| Crystal | Symmetry | Functional | Result |
|---|---|---|---|
| orthorhombic Sc$_2$ZrFe | Cmcm, #63 | r2SCAN meta-GGA | mean spins by Hirshfeld partitioning (Fe) 1.77 μB |
| hexagonal Y$_7$Pt$_5$In$_6$Ge$_3$ | P$\bar{6}$, #174 | r2SCAN meta-GGA | EFG asymmetry (Ge) 0.24 |